Computed values

When the reaction Ni(iPr-amd)* → Ni* + iPr-amd* on Al/Ni-terminated NiAl(110) (iPr-amd: N,N'-diisopropylacetamidinate) is calculated with harmonic transition-state theory on r²SCAN+rVV10//rev-vdW-DF2 (remark: the same calculation in rev-vdW-DF2 missed its lab check on barriers), the log10(k_1/s⁻¹), forward step, T = 200 °C is 1.9, the log10(k_1/s⁻¹), forward step, T = 300 °C is 3.7, the log10(k_1/s⁻¹), forward step, T = 400 °C is 5.0 and the log10 of the backward rate constant in site⁻¹ s⁻¹ at 300 °C and unit coverages is 7.0.
We ran harmonic transition-state theory on RPBE//rev-vdW-DF2 on EtCp(ads) + O(ads) → cyclo[C(CH₂CH₂)CHCHCHCH](ads) + OH(ads) on Ru(101̄1) and found that its common logarithm of the rate constant of the forward reaction in s⁻¹ per site, at 200 °C and unit coverages is -3.9, its common logarithm of the rate constant of the forward reaction in s⁻¹ per site, at 300 °C and unit coverages is -1.0, its common logarithm of the rate constant of the forward reaction in s⁻¹ per site, at 400 °C and unit coverages is 1.0 and its log10 of the backward rate constant in site⁻¹ s⁻¹ at 300 °C and unit coverages is 3.3.
When the reaction cyclo[CCH(O)CH2CH2CHCHCH2CH2]* + O* → cyclo[CCH(O)CH2CH2CCHCH2CH2]* + OH* on Ir(111) is calculated with harmonic transition-state theory on rev-vdW-DF2 (remark: this method missed its lab check on barriers), the common logarithm of the rate constant of the forward reaction in s⁻¹ per site, at 200 °C and unit coverages is -0.1, the common logarithm of the rate constant of the forward reaction in s⁻¹ per site, at 300 °C and unit coverages is 2.3, the common logarithm of the rate constant of the forward reaction in s⁻¹ per site, at 400 °C and unit coverages is 4.0 and the log10 of the backward rate constant in site⁻¹ s⁻¹ at 300 °C and unit coverages is -0.4.
We ran harmonic transition-state theory on optB88-vdW//rev-vdW-DF2 on SiH₃N(CH₃)₂* → SiH₂N(CH₃)₂* + H* on Si-terminated CoSi₂(111) with 16.1 Si/nm² preadsorbed (A = 1.12 nm²) (remark: the same calculation in rev-vdW-DF2 missed its lab check on clean surfaces' barriers; may be too fast, as any rise to the separated fragments isn't counted) and found that its log10(k_1/s⁻¹), forward step, T = 200 °C is 7.9, its log10(k_1/s⁻¹), forward step, T = 300 °C is 8.7, its log10(k_1/s⁻¹), forward step, T = 400 °C is 9.2 and its log10 of the reactive uptake coefficient per gas-surface collision at T = 300 °C is -3.3.
We ran harmonic transition-state theory on r²SCAN+rVV10//rev-vdW-DF2 on the reaction Al(iPr-amd)I2* → AlI2* + iPr-amd* on Al-terminated θ-CuAl2(001) (iPr-amd: N,N'-diisopropylacetamidinate) (remark: the same calculation in rev-vdW-DF2 missed its lab check on barriers; the saddle has no imaginary mode on a rigid slab; the surface itself rearranges; further bonds break past the saddle) and found that its log10(k_1/s⁻¹), forward step, T = 200 °C is -2.8, its log10(k_1/s⁻¹), forward step, T = 300 °C is 0.1, its log10(k_1/s⁻¹), forward step, T = 400 °C is 2.1, its log10 of the backward rate constant in site⁻¹ s⁻¹ at 300 °C and unit coverages is -3.3 and its log10 of the reactive uptake coefficient per gas-surface collision at T = 300 °C is -8.7.
When the elementary step cyclo[CH(SiCl₂)CHCHCHCH]* → cyclo[CH(SiCl)CHCHCHCH]* + Cl* over Si-terminated MoSi₂(112) (tetragonal phase) is calculated with harmonic transition-state theory on rev-vdW-DF2 (remark: this method missed its lab check on barriers; the surface itself rearranges), the log10(k_1/s⁻¹), forward step, T = 200 °C is 4.1, the log10(k_1/s⁻¹), forward step, T = 300 °C is 5.6, the log10(k_1/s⁻¹), forward step, T = 400 °C is 6.7 and the log10 of the backward rate constant in site⁻¹ s⁻¹ at 300 °C and unit coverages is 4.7.
We ran harmonic transition-state theory on optB88-vdW//rev-vdW-DF2 on the reaction Rh(CH2CHCH2)* → Rh(CH2CHCH)* + H* on Rh(111) (remark: the same calculation in rev-vdW-DF2 missed its lab check on barriers) and found that its log10(k_1/s⁻¹), forward step, T = 200 °C is 6.2, its log10(k_1/s⁻¹), forward step, T = 300 °C is 7.2, its log10(k_1/s⁻¹), forward step, T = 400 °C is 7.9 and its log10 of the backward rate constant in site⁻¹ s⁻¹ at 300 °C and unit coverages is 6.2.
We ran harmonic transition-state theory on optB88-vdW//rev-vdW-DF2 on the reaction Mo(CH2CHCH2)Cp(CO)2* → Mo(CH2CHCH)Cp(CO)2* + H* on Mo(110) precovered with 4.6 H per nm² (A = 1.75 nm²) (remark: the same calculation in rev-vdW-DF2 missed its lab check on clean surfaces' barriers; a bond is so stretched that an adsorbate may be little more than its pieces; an adsorbed state may be short-lived; may be too fast, as any rise to the separated fragments isn't counted) and found that its log10(k_1/s⁻¹), forward step, T = 200 °C is 7.8, its log10(k_1/s⁻¹), forward step, T = 300 °C is 8.7 and its log10(k_1/s⁻¹), forward step, T = 400 °C is 9.4.
We ran harmonic transition-state theory on rev-vdW-DF2 on C₂H₄(ads) → CH₂CH(ads) + H(ads) on TiSi(210) (Si termination, b < c < a setting) (remark: this method missed its lab check on barriers) and found that its log10(k_1/s⁻¹), forward step, T = 200 °C is 5.2, its log10(k_1/s⁻¹), forward step, T = 300 °C is 6.6, its log10(k_1/s⁻¹), forward step, T = 400 °C is 7.5, its log10 of the backward rate constant in site⁻¹ s⁻¹ at 300 °C and unit coverages is 4.5 and its log10 of the reactive uptake coefficient per gas-surface collision at T = 300 °C is -3.5.
When the reaction acac* + CH3CH2OH* → Hacac* + CH3CH2O* on Co(0001) (Hacac: acetylacetone (enol), acac: acetylacetonate) is calculated with harmonic transition-state theory on optB88-vdW//rev-vdW-DF2 (remark: the same calculation in rev-vdW-DF2 missed its lab check on barriers), the common logarithm of the rate constant of the forward reaction in s⁻¹ per site, at 200 °C and unit coverages is 10.9, the common logarithm of the rate constant of the forward reaction in s⁻¹ per site, at 300 °C and unit coverages is 11.1, the common logarithm of the rate constant of the forward reaction in s⁻¹ per site, at 400 °C and unit coverages is 11.2 and the log10 of the backward rate constant in site⁻¹ s⁻¹ at 300 °C and unit coverages is 10.5.
We ran harmonic transition-state theory on r²SCAN+rVV10//rev-vdW-DF2 on SiCl₃(ads) → SiCl₂(ads) + Cl(ads) on the Cu(111) surface (remark: the same calculation in rev-vdW-DF2 missed its lab check on barriers) and found that its log10(k_1/s⁻¹), forward step, T = 200 °C is 10.9, its log10(k_1/s⁻¹), forward step, T = 300 °C is 11.3, its log10(k_1/s⁻¹), forward step, T = 400 °C is 11.5 and its log10 of the backward rate constant in site⁻¹ s⁻¹ at 300 °C and unit coverages is 9.1.
We ran harmonic transition-state theory on RPBE//rev-vdW-DF2 on the decomposition of adsorbed SiCl to Cl and Si adatoms over nickel/silicon-terminated NiSi(111) and found that its log10(k_1/s⁻¹), forward step, T = 200 °C is 4.2, its log10(k_1/s⁻¹), forward step, T = 300 °C is 5.6, its log10(k_1/s⁻¹), forward step, T = 400 °C is 6.6 and its log10 of the backward rate constant in site⁻¹ s⁻¹ at 300 °C and unit coverages is 2.8.
When the formation of CH₃* and an adsorbed bromine atom from CH₃Br* on silicon-terminated C49-type TiSi₂(021) (Miller indices for a < c < b) is calculated with harmonic transition-state theory on RPBE//rev-vdW-DF2 (remark: the reactant is unbound in this method, so this means little), the log10(k_1/s⁻¹), forward step, T = 200 °C is 6.9, the log10(k_1/s⁻¹), forward step, T = 300 °C is 8.0 and the log10(k_1/s⁻¹), forward step, T = 400 °C is 8.8.
When the elementary step CH₂NH* + * → CH₂* + NH* on Al-terminated RuAl(100) is calculated with harmonic transition-state theory on RPBE//rev-vdW-DF2, the log10(k_1/s⁻¹), forward step, T = 200 °C is -0.4, the log10(k_1/s⁻¹), forward step, T = 300 °C is 2.1, the log10(k_1/s⁻¹), forward step, T = 400 °C is 3.9, the log10 of the backward rate constant in site⁻¹ s⁻¹ at 300 °C and unit coverages is 3.1 and the log10 of the reactive uptake coefficient per gas-surface collision at T = 300 °C is -5.6.
When CHC* dissociation to C2* + H* on Si-terminated RhSi(011), a MnP-type structure indexed with b < a < c is calculated with harmonic transition-state theory on r²SCAN+rVV10//rev-vdW-DF2 (remark: the same calculation in rev-vdW-DF2 missed its lab check on barriers), the log10(k_1/s⁻¹), forward step, T = 200 °C is -5.4, the log10(k_1/s⁻¹), forward step, T = 300 °C is -2.1, the log10(k_1/s⁻¹), forward step, T = 400 °C is 0.3 and the log10 of the backward rate constant in site⁻¹ s⁻¹ at 300 °C and unit coverages is 4.0.
When Ta(CH₃)₂(NH₂)Cl₂_ad + H_ad → Ta(CH₃)(NH₂)Cl₂_ad + CH₄_ad on TaN(101̄1) (ε phase, N-terminated) is calculated with harmonic transition-state theory on RPBE//rev-vdW-DF2, the common logarithm of the rate constant of the forward reaction in s⁻¹ per site, at 200 °C and unit coverages is -1.9, the common logarithm of the rate constant of the forward reaction in s⁻¹ per site, at 300 °C and unit coverages is 0.8, the common logarithm of the rate constant of the forward reaction in s⁻¹ per site, at 400 °C and unit coverages is 2.7 and the log10 of the backward rate constant in site⁻¹ s⁻¹ at 300 °C and unit coverages is -1.5.
When the reaction NiCp(NO)* → Ni(Cp)* + NO* on Ni(111) is calculated with harmonic transition-state theory on optB88-vdW//rev-vdW-DF2 (remark: the same calculation in rev-vdW-DF2 missed its lab check on barriers), the log10(k_1/s⁻¹), forward step, T = 200 °C is 8.9, the log10(k_1/s⁻¹), forward step, T = 300 °C is 9.7, the log10(k_1/s⁻¹), forward step, T = 400 °C is 10.3, the log10 of the backward rate constant in site⁻¹ s⁻¹ at 300 °C and unit coverages is 6.9 and the log10 of the reactive uptake coefficient per gas-surface collision at T = 300 °C is 0.0.
We ran harmonic transition-state theory on rev-vdW-DF2 on H₂O* + Cl* → HCl* + OH* on the Si-terminated PtSi(011) surface (b < a < c) (remark: this method missed its lab check on barriers; a lower minimum lies just before the saddle) and found that its common logarithm of the rate constant of the forward reaction in s⁻¹ per site, at 200 °C and unit coverages is 10.3, its common logarithm of the rate constant of the forward reaction in s⁻¹ per site, at 300 °C and unit coverages is 10.6 and its common logarithm of the rate constant of the forward reaction in s⁻¹ per site, at 400 °C and unit coverages is 10.9.
When the elementary step SiClOH* + * → OH* + SiCl* on Si-terminated Mo₅Si₃(110) is calculated with harmonic transition-state theory on r²SCAN+rVV10//rev-vdW-DF2 (remark: the same calculation in rev-vdW-DF2 missed its lab check on barriers), the log10(k_1/s⁻¹), forward step, T = 200 °C is 2.5, the log10(k_1/s⁻¹), forward step, T = 300 °C is 4.3, the log10(k_1/s⁻¹), forward step, T = 400 °C is 5.5 and the log10 of the backward rate constant in site⁻¹ s⁻¹ at 300 °C and unit coverages is 6.4.